| crystal | space group | functional | result |
|---|---|---|---|
| Ac₂Cu | P3̄m1 | r²SCAN | volume 36.0 Å^3/atom |
| HSe₂Ta | R3m | HSE | calculated band gap 2.23 eV |
| Cl₆In₂Te | Fm3̄m | HSE | calculated band gap 3.09 eV |
| Ge₄LaNa | P3̄m1 | r²SCAN | calculated density 5.16 g/cm³; E_hull (compound itself excluded from the hull) 7 meV per atom; E_coh 3.86 eV/atom; DOS at EF 0.08 per eV per atom |